DFT results

diantimony trisulfide [P2_1/m] was studied in r2SCAN+rVV10, where its magnetic moment equals 0.00 μB/atom.
Ra4ZrSe6 [R-3c] was studied in r2SCAN+rVV10, where its magnetic moment equals 0.00 μB/atom.
Within PBEsol, Nb3GeC [Cmcm] is found to have a magnetic moment of 0.00 μB/atom.
Within r2SCAN+D4, Zn2SeCl2 [I-4m2] is found to have a magnetic moment of 0.00 μB/atom.
Sr2Ag2Te [P-3m1] was studied in r2SCAN+rVV10, where its magnetic moment equals 0.00 μB/atom.
Ba2ZnAlGe2 [P3m1] was studied in PBEsol, where its magnetic moment equals 0.00 μB/atom.
Within r²SCAN, Ba4O3Te [Pmmm] is found to have a magnetic moment of 0.00 μB/atom.
Within PBEsol, Pd3HgPbS2 [R-3m] is found to have a magnetic moment of 0.00 μB/atom.
Li3MnOF3 [Pmmn] was studied in r2SCAN+U, where its magnetic moment equals 0.00 μB/atom.
Within r²SCAN, CsAu3 [R-3m] is found to have a magnetic moment of 0.00 μB/atom.
Pt3ZnAl5 [I-4m2] was studied in r2SCAN+rVV10, where its magnetic moment equals 0.00 μB/atom.
potassium tribromide [Pa-3] was studied in r2SCAN+rVV10, where its magnetic moment equals 0.00 μB/atom.
SrSn2Bi2 [R-3m] was studied in r²SCAN, where its magnetic moment equals 0.00 μB/atom.
Within r2SCAN+rVV10, K4TiSe4 [Pnma] is found to have a magnetic moment of 0.00 μB/atom.
Within r2SCAN+rVV10, AuI2Cl [C2/m] is found to have a magnetic moment of 0.00 μB/atom.
Within r2SCAN+rVV10, Cs2Zn10P3Br13 [Cm] is found to have a magnetic moment of 0.00 μB/atom.